First-principles data

We ran r2SCAN on a Ga atom (bonded to 4 O; 2.96 Å from the defect) at interstitial H (charge -1; as H on metal; nearest metals Zn at 1.6 Å, Zn at 1.7 Å, Zn at 2.8 Å, Zn at 2.8 Å and Ga at 3.0 Å) in amorphous In-Ga-Zn oxide (In:Ga:Zn = 2:1:3) (remark: such values missed their lab check; a learned potential made the glass; usually not the lowest form at this charge) and found that its quadrupole coupling C_Q of ⁷¹Ga is 18.4 MHz and its field-gradient asymmetry η is 0.53.
We ran LAK on r2SCAN geometries on a Ga atom (bonded to 4 O; 3.56 Å from the defect) at an O vacancy holding one H (charge +1; as H on metal; the missing O was bonded to 2 Ga and 1 Zn; nearest metals Ga at 1.6 Å, Zn at 2.4 Å, Ga at 2.4 Å, Ga at 3.1 Å and Ga at 3.1 Å) in amorphous Ga-Zn oxide (Ga:Zn = 2:1) (remark: such values missed their lab check; a learned potential made the glass) and found that its quadrupole coupling C_Q of ⁷¹Ga is 26.3 MHz.
When a Ga atom (bonded to 4 O at 1.79 to 1.88 Å) (the lower in coupling of 2 such) in amorphous Ga-Zn oxide (Ga:Zn = 1:5) (defect-free, quenched sample 5) is calculated with r2SCAN with semicore states (remark: such values missed their lab check; a learned potential made the glass), the quadrupole coupling C_Q of ⁷¹Ga is -14.5 MHz.
We ran LAK on r2SCAN geometries on a Ga atom (bonded to 5 O; 3.91 Å from the defect) (the higher in coupling of 2 such) at an O vacancy holding two H (charge +2; as one H on metal and a hydroxyl; the missing O was bonded to 1 In and 2 Ga; nearest metals Ga at 1.9 Å, In at 2.1 Å, Ga at 2.5 Å, In at 3.1 Å and Ga at 3.5 Å) in amorphous phase of In-Ga-Zn-O with 2:3:1 cation stoichiometry (remark: such values missed their lab check; a learned potential made the glass) and found that its quadrupole coupling C_Q of ⁷¹Ga is 18.6 MHz.
We ran HSE06 on r2SCAN geometries on a Ga atom (bonded to 5 O; to 4 O without the defect; 3.57 Å from the defect) at interstitial H (charge -1; as a hydroxyl; nearest metals Ga at 2.2 Å, Zn at 2.5 Å, Ga at 2.5 Å, Ga at 2.7 Å and Ga at 3.1 Å) in amorphous Ga-Zn oxide (Ga:Zn = 5:1) (remark: such values missed their lab check; a learned potential made the glass; metals trap two of the electrons; includes a lasting rearrangement of the glass) and found that its quadrupole coupling C_Q of ⁷¹Ga is -9.7 MHz.
When a Ga atom (bonded to 4 O; 3.99 Å from the defect) at an O vacancy with one H 4.1 Å away (charge -1; as H on metal; the missing O was bonded to 1 In and 2 Ga; the metals nearest to the vacant site are In at 1.6 Å, In at 1.6 Å, In at 2.9 Å, In at 3.2 Å and Ga at 3.5 Å) in amorphous oxide of In and Ga in the atomic ratio 2:1 is calculated with HSE06 on r2SCAN geometries (remark: such values missed their lab check; a learned potential made the glass; metals trap two of the electrons, and in HSE06 such forms are almost never as stable as charge +1), the quadrupole coupling C_Q of ⁷¹Ga is -22.2 MHz.
We ran LAK on r2SCAN geometries on a Ga atom (bonded to 4 O and 1 H; to 5 O without the defect; 1.74 Å from the defect) at an O vacancy holding two H (charge +2; as one H on metal and a hydroxyl; the missing O was bonded to 3 Ga; nearest metals Ga at 1.8 Å, Ga at 1.9 Å, Ga at 2.3 Å, Ga at 3.0 Å and Ga at 3.7 Å) in Ga2O3 in the amorphous state (remark: such values missed their lab check; a learned potential made the glass) and found that its quadrupole coupling C_Q of ⁷¹Ga is -9.0 MHz.
We ran HSE06 on r2SCAN geometries on a Ga atom (bonded to 4 O; 3.82 Å from the defect) at interstitial H (charge -1; as a hydroxyl; nearest metals In at 2.7 Å, In at 2.9 Å, Ga at 3.1 Å, Ga at 3.2 Å and In at 3.2 Å) in amorphous phase of In-Ga-Zn-O with 1:2:1 cation stoichiometry (remark: such values missed their lab check; a learned potential made the glass; metals trap two of the electrons, and in HSE06 such forms are almost never as stable as charge +1; includes a lasting rearrangement of the glass) and found that its quadrupole coupling C_Q of ⁷¹Ga is 18.9 MHz.
When a Ga atom (bonded to 5 O at 1.84 to 2.07 Å) in amorphous phase of In-Ga-Zn-O with 1:4:1 cation stoichiometry (defect-free, quenched sample 3) is calculated with r2SCAN with semicore states (remark: such values missed their lab check; a learned potential made the glass; the sign means little, as η is near 1), the quadrupole coupling C_Q of ⁷¹Ga is -10.8 MHz.
We ran HSE06 on r2SCAN geometries on a Ga atom (bonded to 4 O; 3.48 Å from the defect) at an O vacancy holding one H (charge +1; as H on metal; the missing O was bonded to 1 In and 2 Ga; nearest metals Ga at 1.6 Å, Ga at 2.0 Å, In at 2.5 Å, Ga at 3.3 Å and Ga at 3.6 Å) in amorphous oxide of In and Ga in the atomic ratio 1:5 (remark: such values missed their lab check; a learned potential made the glass) and found that its quadrupole coupling C_Q of ⁷¹Ga is -15.2 MHz.
We ran r2SCAN with semicore states on a Ga atom (bonded to 4 O at 1.77 to 1.90 Å) in amorphous oxide of Ga and Zn in the atomic ratio 1:1 (defect-free, quenched sample 4) (remark: such values missed their lab check; a learned potential made the glass) and found that its quadrupole coupling C_Q of ⁷¹Ga is -28.8 MHz.
When a Ga atom (bonded to 4 O; 3.54 Å from the defect) at an O vacancy (charge +2; the missing O was bonded to 2 In and 1 Zn; nearest metals In at 2.2 Å, In at 2.3 Å, Zn at 2.5 Å, Zn at 2.9 Å and Ga at 3.5 Å) in amorphous phase of In-Ga-Zn-O with 2:1:2 cation stoichiometry is calculated with HSE06 on r2SCAN geometries (remark: such values missed their lab check; a learned potential made the glass), the quadrupole coupling C_Q of ⁷¹Ga is 25.0 MHz.
We ran LAK on r2SCAN geometries on a Ga atom (bonded to 4 O; 3.30 Å from the defect) at an O vacancy holding one H (charge -1; as H on metal; the missing O was bonded to 2 In, 1 Ga and 1 Zn; nearest metals In at 1.8 Å, Zn at 1.9 Å, Ga at 2.3 Å, In at 2.6 Å and Zn at 3.0 Å) in InGaZnO4 in the amorphous state (remark: such values missed their lab check; a learned potential made the glass; it may ionize in a larger cell; metals trap two of the electrons, and in HSE06 such forms are almost never as stable as charge +1; the sign means little, as η is near 1) and found that its quadrupole coupling C_Q of ⁷¹Ga is -21.5 MHz.
When a Ga atom (bonded to 4 O at 1.82 to 1.88 Å) (the higher in coupling of 2 such) in amorphous oxide of In and Ga in the atomic ratio 1:2 (defect-free, quenched sample 8) is calculated with LAK on r2SCAN geometries (remark: such values missed their lab check; a learned potential made the glass), the quadrupole coupling C_Q of ⁷¹Ga is 13.5 MHz.
We ran HSE06 on r2SCAN geometries on a Ga atom (neighbours O at 1.80, 1.87, 1.87 and 1.88 Å; nearest metal In at 3.09 Å; 2.67 Å from the defect) at interstitial H (charge +1; as a hydroxyl; nearest metals In at 2.6 Å, Ga at 2.7 Å, In at 2.7 Å, In at 3.3 Å and In at 3.4 Å) in amorphous In-Ga-Zn oxide (In:Ga:Zn = 10:1:1) (remark: such values missed their lab check; a learned potential made the glass; includes a lasting rearrangement of the glass) and found that its quadrupole coupling C_Q of ⁷¹Ga is 24.5 MHz and its field-gradient asymmetry η is 0.83.
We ran r2SCAN with semicore states on a Ga atom (bonded to 5 O at 1.87 to 2.02 Å) in amorphous oxide of In and Ga in the atomic ratio 1:1 (defect-free, quenched sample 5) (remark: such values missed their lab check; a learned potential made the glass) and found that its quadrupole coupling C_Q of ⁷¹Ga is -15.6 MHz.
When a Ga atom (bonded to 4 O; 2.35 Å from the defect) at an O vacancy holding two H (charge 0; as two H on metals; the missing O was bonded to 4 In; nearest metals In at 2.1 Å, In at 2.2 Å, In at 2.3 Å, In at 2.4 Å and Ga at 3.2 Å) in amorphous phase of In-Ga-Zn-O with 4:1:1 cation stoichiometry is calculated with r2SCAN (remark: such values missed their lab check; a learned potential made the glass), the quadrupole coupling C_Q of ⁷¹Ga is 14.5 MHz and the field-gradient asymmetry η is 0.57.
When a Ga atom (with a share of the trapped electrons; neighbours O at 1.86, 1.87 and 1.95 Å; nearest metal In at 2.58 Å; 2.98 Å from the defect) at interstitial H (charge -1; as a hydroxyl; nearest metals Zn at 2.5 Å, Ga at 2.5 Å, Zn at 2.6 Å, Ga at 2.7 Å and Zn at 2.8 Å) in amorphous phase of In-Ga-Zn-O with 1:1:2 cation stoichiometry is calculated with r2SCAN (remark: such values missed their lab check; a learned potential made the glass; metals trap two of the electrons, and in HSE06 such forms are almost never as stable as charge +1; includes a lasting rearrangement of the glass), the quadrupole coupling C_Q of ⁷¹Ga is 18.7 MHz and the field-gradient asymmetry η is 0.55.
We ran r2SCAN with semicore states on a Ga atom (bonded to 4 O at 1.81 to 1.88 Å) (the lower in coupling of 2 such) in amorphous oxide of Ga and Zn in the atomic ratio 1:2 (defect-free, quenched sample 6) (remark: such values missed their lab check; a learned potential made the glass; the sign means little, as η is near 1) and found that its quadrupole coupling C_Q of ⁷¹Ga is 13.6 MHz.
When a Ga atom (bonded to 4 O; 3.62 Å from the defect) at an O vacancy (charge 0; the missing O was bonded to 3 In and 1 Zn; nearest metals Zn at 1.7 Å, In at 2.0 Å, In at 2.2 Å, In at 2.8 Å and Zn at 3.0 Å) in amorphous phase of In-Ga-Zn-O with 5:1:3 cation stoichiometry is calculated with r2SCAN (remark: such values missed their lab check; a learned potential made the glass; it may ionize in a larger cell), the quadrupole coupling C_Q of ⁷¹Ga is -20.8 MHz and the field-gradient asymmetry η is 0.66.